formula, system, method, result
the second transition state in the aqueous cleavage of the Si-N bond of Si(OPO(OH)2)(OH)2-NHSiH3 (a cluster model of nitride in phosphoric acid) by HO2⁻ (keeping its O-O bond), "3 further explicit waters, etchant at 1 mol/L, associative path; at this point: Si-N breaks", B3LYP-D4/C-PCM, Si–N distance to the leaving group 2.576 Å; magnitude of the imaginary wavenumber 120 cm⁻¹
gas-phase ligand exchange SiF4 + Al(N(CH3)2)3 → SiF3N(CH3)2 + Al(N(CH3)2)2F, -, ωB97X-D3(BJ), length of the newly formed Si–N bond in the first product 1.67 Å; Mayer bond order of the first product's new silicon–nitrogen bond 1.26; Hirshfeld charge of Si in the first product 0.60 e; newly formed Al–F bond distance in product 2 1.66 Å; Mayer bond order of the new Al-F bond in the second product 1.05; Hirshfeld partial charge q(Al) in the second product 0.64 e
the transition state of the gas-phase ligand exchange Mo(N(CH3)2)4 + Si2H6 → MoH(N(CH3)2)3 + CH3N(CH3)SiH2SiH3, "triplet path, step 2 of 2", ωB97X-V, silicon–nitrogen distance for the bond that the reaction forms 1.98 Å; bond order (Mayer) of the Si–N bond formed on going from reactants to products 0.61
fifth intermediate in the aqueous cleavage of the Si-N bond of Si(NH2)3-N(SiH3)2 (a cluster model of silicon nitride) by HF with H3PO4, "3 further explicit waters, etchant at 1 mol/L, its parts already together, associative path; at this point: adduct", B3LYP-D4/C-PCM, Si–N distance to the leaving group 1.801 Å
the third transition state in the aqueous cleavage of the Si-N bond of SiF3-NHCH3 (a cluster model of SiCN) by acid hydrolysis with H3O⁺, "3 further explicit waters, etchant at 1 mol/L, associative path; at this point: Si-N breaks and H transfer", B3LYP-D4/C-PCM, Si–N distance to the leaving group 2.872 Å; magnitude of the imaginary wavenumber 211 cm⁻¹
SiF3-N(CH3)2 (SiCN cluster model) + HF + H3O⁺ at TS1 of aqueous Si-N bond cleavage, "3 further explicit waters, etchant at 1 mol/L, its parts already together, associative path; at this point: Si-F forms and 2 H transfers", B3LYP-D4/C-PCM, "Si–N distance to the leaving group 1.781 Å; magnitude of the imaginary wavenumber 43 cm⁻¹; length of the partially formed Si-F bond 3.125 Å; ∠(forming bond, bond to LG) 82 deg"
third transition structure along the Si–N scission pathway for the aqueous reaction of H2PO4⁻ with silicon nitride modeled as a Si(NHSiH3)2(NH2)-NHSiH3 cluster, "3 further explicit waters, etchant at 1 mol/L, associative path; at this point: Si-N breaks", B3LYP-D4/C-PCM, Si–N distance to the leaving group 2.532 Å; magnitude of the imaginary wavenumber 142 cm⁻¹
second activated complex in the rupture of the Si–N bond of SiF3–NHSi(NH2)3 (a cluster mimicking silicon nitride) by OH⁻ in aqueous medium, "3 further explicit waters, etchant at 1 mol/L, associative path; at this point: H transfer", B3LYP-D4/C-PCM, Si–N distance to the leaving group 1.895 Å; magnitude of the imaginary wavenumber 928 cm⁻¹
second activated complex formed as HF breaks the Si–N bond of SiF3–N(SiH3)2 (a cluster mimicking silicon nitride) in aqueous medium, "no further explicit waters, etchant at 1 mol/L, associative path; at this point: Si-N breaks", B3LYP-D4/C-PCM, Si–N distance to the leaving group 2.761 Å; magnitude of the imaginary wavenumber 81 cm⁻¹
the gas-phase protolysis SiCl3NH2 + NH3 → SiCl2(NH2)2 + HCl, -, ωB97X-D3(BJ), length of the newly formed Si–N bond in the first product 1.69 Å; Mayer bond order of the first product's new silicon–nitrogen bond 1.29; Hirshfeld charge of Si in the first product 0.42 e; newly formed H–Cl bond distance in product 2 1.28 Å; Mayer bond order of the new H-Cl bond in the second product 0.99
transition state 2 for aqueous-phase rupture of the Si–N bond by H₂O with NH3 assistance in a Si(NH2)2(OH)-N(SiH3)2 cluster representing silicon nitride, "3 further explicit waters, etchant at 1 mol/L, associative path; at this point: Si-N breaks", B3LYP-D4/C-PCM, Si–N distance to the leaving group 2.870 Å; magnitude of the imaginary wavenumber 78 cm⁻¹
first transition state in the aqueous cleavage of the Si-N bond of SiF3-NHSiH3 (a cluster model of silicon nitride) by water, "1 further explicit water, in pure water, associative path; at this point: Si-O forms", B3LYP-D4/C-PCM, "Si–N distance to the leaving group 1.665 Å; magnitude of the imaginary wavenumber 36 cm⁻¹; length of the partially formed Si-O bond 3.067 Å; ∠(forming bond, bond to LG) 79 deg"
the third intermediate in the aqueous cleavage of the Si-N bond of SiF3-NHSiF3 (a cluster model of silicon nitride) by acid hydrolysis with H3O⁺, "3 further explicit waters, etchant at 1 mol/L, associative path; at this point: adduct", B3LYP-D4/C-PCM, Si–N distance to the leaving group 2.040 Å; interatomic distance between Si and O in the new bond 1.658 Å; entering group–reaction centre–leaving group bond angle 85 deg
second transition state in the aqueous cleavage of the Si-N bond of Si(OSiH3)3-NHSiH3 (a cluster model of silicon oxynitride) by H3PO4 with H3O⁺, "3 further explicit waters, etchant at 1 mol/L, its parts already together, associative path; at this point: Si-N breaks", B3LYP-D4/C-PCM, Si–N distance to the leaving group 2.582 Å; magnitude of the imaginary wavenumber 111 cm⁻¹
the second intermediate in the aqueous cleavage of the Si-N bond of Si(NH2)2(OH)-N(SiH3)2 (a cluster model of silicon nitride) by HO2⁻ (keeping its O-O bond), "3 further explicit waters, etchant at 1 mol/L, associative path; at this point: adduct", B3LYP-D4/C-PCM, Si–N distance to the leaving group 2.064 Å
fourth intermediate in the aqueous cleavage of the Si-N bond of Si(NH2)3-NH2 (a cluster model of silicon nitride) by acid hydrolysis with H3O⁺, "4 further explicit waters, etchant at 1 mol/L, associative path; at this point: adduct", B3LYP-D4/C-PCM, Si–N distance to the leaving group 1.968 Å; interatomic distance between Si and O in the new bond 1.673 Å; entering group–reaction centre–leaving group bond angle 92 deg
"first saddle point for aqueous HF/H3PO4 cleavage of the Si-N bond of Si(NH2)(OH)2-N(SiH3)2, a cluster model of SiN_x, with HF as the etchant", "3 further explicit waters, etchant at 1 mol/L, its parts already together, associative path; at this point: Si-F forms and H transfer", B3LYP-D4/C-PCM, "Si–N distance to the leaving group 1.708 Å; magnitude of the imaginary wavenumber 173 cm⁻¹; length of the partially formed Si-F bond 2.434 Å; ∠(forming bond, bond to LG) 84 deg"
the third intermediate in the aqueous cleavage of the Si-N bond of Si(NH2)F2-N(SiH3)2 (a cluster model of silicon nitride) by HO2⁻ (keeping its O-O bond), "3 further explicit waters, etchant at 1 mol/L, associative path; at this point: adduct", B3LYP-D4/C-PCM, Si–N distance to the leaving group 1.804 Å
the third transition state in the aqueous cleavage of the Si-N bond of Si(NH2)3-NH2 (a cluster model of silicon nitride) by OH⁻, "2 further explicit waters, etchant at 1 mol/L, associative path; at this point: Si-N breaks", B3LYP-D4/C-PCM, Si–N distance to the leaving group 2.725 Å; magnitude of the imaginary wavenumber 104 cm⁻¹
third transition structure along the Si–N scission pathway for the aqueous reaction of OH⁻ with silicon nitride modeled as a Si(OH)3-NHSiH3 cluster, "4 further explicit waters, etchant at 1 mol/L, associative path; at this point: Si-N breaks and H transfer", B3LYP-D4/C-PCM, Si–N distance to the leaving group 2.156 Å; magnitude of the imaginary wavenumber 553 cm⁻¹
TS1 of aqueous Si-N scission by HF2⁻ (silicon nitride modeled as the cluster Si(OH)3-NHSiH3), "2 further explicit waters, etchant at 1 mol/L, associative path; at this point: Si-F forms", B3LYP-D4/C-PCM, "Si–N distance to the leaving group 1.711 Å; magnitude of the imaginary wavenumber 118 cm⁻¹; length of the partially formed Si-F bond 2.222 Å; ∠(forming bond, bond to LG) 81 deg"
Si(CH3)2(NH2)-NHSiH3 cluster model of SiCN at the second transition state of Si–N cleavage by H3PO4(aq) with H3O⁺(aq), "3 further explicit waters, etchant at 1 mol/L, its parts already together, associative path; at this point: H transfer", B3LYP-D4/C-PCM, Si–N distance to the leaving group 1.801 Å; magnitude of the imaginary wavenumber 354 cm⁻¹
the reactant complex of the gas-phase ligand exchange Ti(N(CH3)2)4 + SiH2Cl2 → TiH(N(CH3)2)3 + SiHCl2N(CH3)2, singlet, ωB97X-D3(BJ), silicon–nitrogen distance for the bond that the reaction forms 1.81 Å; bond order (Mayer) of the Si–N bond formed on going from reactants to products 0.84
fifth transition state in the aqueous cleavage of the Si-N bond of Si(NHSiH3)(NH2)2-NH2 (a cluster model of silicon nitride) by HF with HCl, "3 further explicit waters, etchant at 1 mol/L, its parts already together, associative path; at this point: Si-N breaks", B3LYP-D4/C-PCM, Si–N distance to the leaving group 3.077 Å; magnitude of the imaginary wavenumber 105 cm⁻¹
third intermediate in the aqueous cleavage of the Si-N bond of SiF3-NHSi(OH)3 (a cluster model of silicon nitride) by acid hydrolysis with H3O⁺, "3 further explicit waters, etchant at 1 mol/L, associative path; at this point: adduct", B3LYP-D4/C-PCM, Si–N distance to the leaving group 1.959 Å; interatomic distance between Si and O in the new bond 1.662 Å; entering group–reaction centre–leaving group bond angle 88 deg
intermediate IM1 of aqueous-phase Si–N cleavage by H3PO4 in the Si3N4 model cluster SiF3-NHSiF3, "3 further explicit waters, etchant at 1 mol/L, associative path; at this point: adduct", B3LYP-D4/C-PCM, Si–N distance to the leaving group 1.730 Å; interatomic distance between Si and O in the new bond 1.831 Å; entering group–reaction centre–leaving group bond angle 85 deg
intermediate in the aqueous cleavage of the Si-N bond of SiH(OH)2-NHSiH3 (a cluster model of silicon nitride) by H3PO4 with H3O⁺, "3 further explicit waters, etchant at 1 mol/L, its parts already together, associative path; at this point: adduct", B3LYP-D4/C-PCM, Si–N distance to the leaving group 1.998 Å
fourth intermediate in the aqueous cleavage of the Si-N bond of Si(NH2)3-NH2 (a cluster model of silicon nitride) by water (helped by H3PO4), "3 further explicit waters, etchant at 1 mol/L, associative path; at this point: adduct", B3LYP-D4/C-PCM, Si–N distance to the leaving group 1.979 Å; interatomic distance between Si and O in the new bond 1.642 Å; entering group–reaction centre–leaving group bond angle 87 deg
TS1 of aqueous Si-N scission by OH⁻ (silicon nitride modeled as the cluster Si(OH)3-NHSiH3), "no further explicit waters, etchant at 1 mol/L, associative path; at this point: Si-O forms", B3LYP-D4/C-PCM, "Si–N distance to the leaving group 1.718 Å; magnitude of the imaginary wavenumber 188 cm⁻¹; length of the partially formed Si-O bond 2.445 Å; ∠(forming bond, bond to LG) 87 deg"
intermediate in the aqueous cleavage of the Si-N bond of Si(NHSiH3)(NH2)2-NHSiH3 (a cluster model of silicon nitride) by HO2⁻ (keeping its O-O bond), "3 further explicit waters, etchant at 1 mol/L, associative path; at this point: adduct", B3LYP-D4/C-PCM, Si–N distance to the leaving group 1.786 Å; interatomic distance between Si and O in the new bond 1.909 Å; entering group–reaction centre–leaving group bond angle 85 deg
gas-phase protolysis of Si(CH3)2(N(CH3)2)(NH2) with NH3 to Si(CH3)(N(CH3)2)(NH2)2 + CH4, -, ωB97X-D3(BJ), length of the newly formed Si–N bond in the first product 1.72 Å; Mayer bond order of the first product's new silicon–nitrogen bond 1.20; Hirshfeld charge of Si in the first product 0.45 e; newly formed H–C bond distance in product 2 1.10 Å; Mayer bond order of the new H-C bond in the second product 1.00
the sixth transition state in the aqueous cleavage of the Si-N bond of SiF3-NHSi(OH)3 (a cluster model of silicon nitride) by water (helped by H3PO4), "3 further explicit waters, etchant at 1 mol/L, associative path; at this point: Si-O breaks", B3LYP-D4/C-PCM, Si–N distance to the leaving group 1.950 Å; magnitude of the imaginary wavenumber 33 cm⁻¹